Calculated properties

hydroxylated wurtzite ZnO(0001) (5.6 bridging OH/nm²), surface O atom (bonded to 3 Zn, and to Ga of the adsorbate; 0.1 Å above the adsorbate-free surface's top heavy atom) beside the adsorbed product of the step O-H* + O-GaMe2* → (O)2GaMe* + CH4 (earlier: GaMe3 binds at O-H and loses Me as CH4), coverage 0.92 per nm²
functional: r2SCAN+rVV10
remark: the slab has an unscreened polarization field; the product may have lower forms
minimum bond distance r_min(O–Zn): 2.03 Å
longest O-Zn bond distance: 2.22 Å
interatomic distance of the O-Ga bond (substrate to adsorbate): 1.87 Å